Simulation summary

interstitial H at the Σ5 (210)[001] symmetric tilt grain boundary in diamond-cubic Si, most stable interstitial site, charge 0, one solute atom per 0.99 nm² / r2SCAN (remark: not checked against measurements) / energy change on moving the solute from an interstitial site in bulk Si to the segregation site: -0.41 eV